(11-20) rhombohedral AgAlAu4Mg2 surface (R-3m, #166), slab thickness = 11.4 Å; WC; density of states within about 0.2 eV of the Fermi level: 0.312 states/eV per atom
tetragonal Co2FeW (P4/mmm, #123), iron-site nickel, on 1 of 8 sublattice sites; SevenNet-l3i5 (machine-learned potential); substitution energy: -0.33 eV
(010) monoclinic Ge2NiPd surface (P2_1/m, #11), slab thickness = 5.3 Å; DFT-PBEsol; surface energy: 1.44 J/m2
monoclinic Bi2S3Sb2Te3 (P2/m, #10), two-dimensional crystal, 1 monolayer; DFT (LDA); electron affinity: 4.97 eV